| Formula | Space group | Functional | Result |
|---|---|---|---|
| K3ReCl2F6 | C2/m | r2SCAN meta-GGA | calculated minimum direct band gap 0.52 eV; calculated band gap including spin-orbit coupling 0.48 eV |
| CsRbAl2Br8 | #148 | HSE06 hybrid DFT | calculated minimum direct band gap 5.69 eV; calculated band gap including spin-orbit coupling 5.57 eV; calculated Eg^dir (with SOC) 5.57 eV |
| Ac3AsS5Cl2 | #9 | r²SCAN+rVV10 | calculated minimum direct band gap 2.78 eV; calculated band gap including spin-orbit coupling 2.67 eV |
| Ba2Ca(BO3)2 | R-3m | HSE06 hybrid DFT | calculated minimum direct band gap 6.01 eV; calculated band gap including spin-orbit coupling 6.01 eV |
| Tl2Bi2USe6 | #12 | HSE06 hybrid DFT | calculated minimum direct band gap 1.97 eV |
| BaPuF6 | Fm-3m | HSE06 hybrid DFT | calculated minimum direct band gap 4.10 eV |
| CaFe2F10 | Pc | r²SCAN+U | calculated minimum direct band gap 1.47 eV |
| C14H9O10S2Yb | #2 | HSE06 hybrid DFT | calculated minimum direct band gap 3.38 eV |
| Pb2HgS2I2 | #12 | HSE06 hybrid DFT | calculated minimum direct band gap 2.95 eV; calculated band gap including spin-orbit coupling 2.42 eV; calculated Eg^dir (with SOC) 2.51 eV |
| Cs2LiH3 | Cmcm | HSE06 hybrid DFT | calculated minimum direct band gap 4.07 eV; calculated band gap including spin-orbit coupling 4.02 eV |
| C9H3Co2FO6 | #15 | r²SCAN+rVV10 | calculated minimum direct band gap 1.76 eV |
| Cs3Bi2F9 | #150 | HSE06 hybrid DFT | calculated minimum direct band gap 5.95 eV; calculated band gap including spin-orbit coupling 4.70 eV; calculated Eg^dir (with SOC) 4.77 eV |